First-principles data

optB88-vdW gives ordered In₀.₅Ga₀.₂₅Al₀.₂₅N in P3m1 (remark: doubtful: it includes the strain energy of another functional's geometry) a formation energy per atom of -0.5 eV/atom.

GGA-PBEsol gives Lu6AlGaO12 in R-3 a formation energy per atom of -3.3 eV/atom.

GGA-PBEsol gives the (110) surface of rock-salt SrS in Fm-3m (4.2 Å film) a surface energy of 0.7 J/m2.

GGA-PBEsol gives a neutral oxygen vacancy (V_O) (next to 1 Cd, 1 Mg and 2 Zn) in MgCdZnO₃ in P2₁ (24-atom cell, from the pure elements) a defect formation energy of 3.8 eV.

PET-OMat-S (machine-learned potential) predicts that a neutral zinc vacancy (V_Zn) in Zn₂La in Fd3̄m (24-atom cell, Zn-rich) has a defect formation energy of 1.3 eV.

DFT-LDA predicts that a neutral tungsten vacancy (V_W) in a sheet of WS₂ (under +1.2% of biaxial strain in its plane, 36-atom cell, W-rich) (remark: doubtful: it includes the strain energy of another functional's geometry) has a defect formation energy of 7.0 eV.

GGA-PBEsol predicts that Li₂H₂SeO₅ in P2₁ has an average nearest-neighbor distance around Se (CN = 4) of 1.663 Å.

PET-OMAD-S (machine-learned potential) gives the (010) surface of ZrTiSi2 in Pmn21 (13.4 Å film) a surface energy of 2.4 J/m2.

MACE-MPA-0 (machine-learned potential) predicts that a zinc dopant on a silicon site (Zn_Si) (10-fold site) in Nb₅Si₃ in Fmmm (1 in 12) has a substitution energy of 1.8 eV.

DFT-LDA predicts that an ordered Cd₀.₅Mg₀.₅S₀.₅Te₀.₅(112̄0) slab in P3m1 (8.6 Å film) (remark: doubtful: it includes the strain energy of another functional's geometry) has a surface energy of 0.3 J/m2.

GGA-PBE predicts that Ti₂GeO₆ in C222 (remark: doubtful) has a harmonic mean of the directional hole effective masses of 2.335 mₑ.

GGA-PBE predicts that a Si₃CGe₂(100) slab in Imm2 (7.3 Å film) has a ⟨dNN⟩ of 2.041 Å, a vertical distance between the film's topmost and bottommost nuclei of 6.198 Å and a shortest interatomic distance d_min of 1.803 Å.

GGA-PBE gives ordered Hf₀.₁₂₅Zr₀.₁₂₅Ti₀.₇₅O₂ in P1 an energy relative to the composition-weighted average of HfTi₃O₈ and ZrTi₃O₈ in their Cm forms of 0.215 meV/atom.

r²SCAN gives a barium dopant on a lanthanum site (Ba_La) in KLaSiS₄ in P2₁/m (1 in 4) a substitution energy of 2.4 eV.

GGA-PBE gives a neutral fluorine vacancy (V_F) (site 3 of 3) in MgMn₃F₈ in Immm (24-atom cell) (remark: doubtful) a calculated widest gap in the density of states around EF of 0.845 eV.

rev-vdW-DF2 gives ordered TaTe₀.₅SeS₀.₅ in P3m1 a density of states within about 0.4 eV of the Fermi energy of 0.551 states/eV per atom and an energy relative to the composition-weighted average of Ta₂Se₃S and Ta₂Te₃S in their P3m1 forms of 12.75 meV/atom.

GGA-PBE gives ordered Sn₀.₅Si₀.₅O₂ in C2 an average nearest-neighbor distance around Sn (CN = 4) of 1.957 Å.

WC gives a sheet of AgBiPCl (under +1% of biaxial strain in its plane) (remark: doubtful) an E_vac − E_CBM of 4.0 eV.

optB88-vdW predicts that a 2D form of YCI in C2/m (2 layers) has a WF of 4.4 eV.

PBE+D3(BJ) gives ReWS₃Se in P3m1 a total magnetic moment per atom of 0.1 μB/atom.

HSE06@PBE predicts that a CaCl₂(111) slab in Fm3̄m (15.3 Å film) has a valence band maximum below the vacuum level of 8.3 eV.

PET-OMat-S (machine-learned potential) predicts that a neutral selenium-on-sulfur antisite defect (Se_S) in ordered PbS₀.₅Se₀.₅ in R3̄m (28-atom cell, from the pure elements) has a defect formation energy of 0.0 eV.

DFT-LDA gives MgAg₂ in Immm a formation energy per atom of -0.2 eV/atom.

r²SCAN gives a FeB(001) slab in Cmcm (4.4 Å film) (remark: doubtful: it includes the strain energy of another functional's geometry) a surface energy of 3.1 J/m2.

GGA-PBEsol gives an InTe(101) slab in I4/mcm (5.4 Å film) a valence band maximum below the vacuum level of 4.6 eV.

r²SCAN predicts that the neutral lutetium self-interstitial (Luᵢ) in LuBa₂Cu₃O₆ in P4/mmm (48-atom cell, from the pure elements) has a defect formation energy of -0.5 eV.

PBEsol+D3 predicts that a vacancy-ordered double perovskite Cs₂TeCl₆(111) slab in Fm3̄m (12.1 Å film) (remark: doubtful: it includes the strain energy of another functional's geometry) has a surface energy of 0.2 J/m2.

DFT-LDA gives Ge substituting for Ga (site 3 of 3) in InGa3Al3P7 in Cm (11.1% Ge) a calculated widest gap in the density of states around EF of 1.241 eV and a calculated electronic gap between occupied and empty levels of 0.000 eV.

GGA-PBEsol predicts that ordered CsBr₀.₇₅Cl₀.₂₅ in Im3̄m has an average high-frequency dielectric constant of 3.127, a zero-frequency electronic refractive index (directional average) of 1.768 and a double refraction (ne − no) of 0.000.

GGA-PBE predicts that Ni₃In₂Bi₂ in C2/m (remark: doubtful: it includes the strain energy of another functional's geometry) has a formation energy per atom of 0.0 eV/atom.

DFT-LDA predicts that an ordered Mg₀.₅Cd₀.₅S(112̄0) slab in P3m1 (6.0 Å film) has a ⟨dNN⟩ of 2.394 Å, a vertical distance between the film's topmost and bottommost nuclei of 4.362 Å and a shortest interatomic distance d_min of 2.353 Å.

WC gives a lonsdaleite Ge(112̄0) slab (12.0 Å film, hydrogen-capped) a valence band maximum below the vacuum level of 4.3 eV.